Simulation summary

When the Cd1 Hg2 Se1 Te2 (010) surface [No. 36] (11.7 Å film) is calculated with HSE12s, the electron affinity is 4.3 eV.
When the TlSe-type InGaTe₂ (100) surface [No. 140] (16.5 Å film) is calculated with TM, the electron affinity is 4.8 eV.
When the K1 Na2 P1 (110) surface [No. 225] (7.6 Å film) is calculated with LAK, the electron affinity is 2.8 eV.
When the Ba1 Rb2 Se4 Sn2 (100) surface [No. 12] (8.1 Å film) is calculated with HSE12, the electron affinity is 3.0 eV.
We ran HSE06 on the Al2 In3 P5 (100) surface [No. 5] (9.0 Å film) and found that its electron affinity is 4.3 eV.
We ran PBEsol on the As1 Ba2 Bi1 Hg1 (100) surface [No. 36] (9.5 Å film) and found that its electron affinity is 3.1 eV.
When the (110) surface of TlCuHfS3 [Cmcm] (7.1 Å film) is calculated with vdW-DF3-opt2, the electron affinity is 3.8 eV.
We ran rMS-RPBEl on a (010)-cut slab of Ca2 O6 Pb1 Sn1 (about 12 Å thick (on the ordered crystal's own axes)) and found that its electron affinity is 4.8 eV.
We ran HSE06 on the Ir1 Rb1 Te2 (112̄0) surface [No. 166] (10.3 Å film) and found that its electron affinity is 2.9 eV.
When the Cd1 Pb5 Se6 (010) surface [No. 12] (19.1 Å film) is calculated with BLYP, the electron affinity is 3.6 eV.
We ran r²SCAN+rVV10 on the Ag1 Cs2 F6 Sc1 (110) surface [No. 225] (9.5 Å film) and found that its electron affinity is 3.1 eV.
We ran HSE06 on the (001) surface of CaMgS2 [Cmcm] (13.7 Å film) and found that its electron affinity is 1.6 eV.
We ran r²SCAN on a neutral vacant selenium site (site 1 of 2) in a sheet of I2 Nb1 Se2 (30-atom cell) (remark: doubtful) and found that its electron affinity is 4.0 eV.
When the Cd3 Se3 Te1 Zn1 (010) surface [No. 8] (8.6 Å film) is calculated with PBEsol, the electron affinity is 4.1 eV.
We ran SCAN+rVV10 on the As2 Ba2 Mg1 (100) surface [No. 36] (9.1 Å film) and found that its electron affinity is 2.6 eV.
When the (100) surface of Ga5As4Sb [I-4m2] (6.1 Å film) is calculated with r²SCAN, the electron affinity is 4.7 eV.
We ran HSE12s on the (110) surface of Ti2Pt2GaSb [I-42d] (10.7 Å film) and found that its electron affinity is 4.1 eV.
We ran HSE06 on the (11-20) surface of MgCd4Se2Te3 [R3m] (8.9 Å film) and found that its electron affinity is 3.8 eV.
When a neutral Te-on-Se antisite in a sheet of In2TeSe (36-atom cell) is calculated with HSE06 (remark: doubtful), the electron affinity is 4.1 eV.
We ran WC on the (10-11) surface of 4H-Ge [P63/mmc] (10.9 Å film, hydrogen-capped) and found that its electron affinity is 3.6 eV.
When a 2D slab of Cd1 P1 S1 Se2 [No. 12] (2 layers) is calculated with r²SCAN+D3(BJ), the electron affinity is 4.1 eV.
When the Au2 Se4 Si1 Sr1 (010) surface [No. 23] (7.7 Å film) is calculated with r²SCAN, the electron affinity is 3.7 eV.
We ran LDA on the (110) surface of GaAsO4 [C2221] (10.0 Å film) and found that its electron affinity is 5.3 eV.
We ran MVS on the (100) surface of Li3NbO4 [I4/mmm] (10.2 Å film) and found that its electron affinity is 4.5 eV.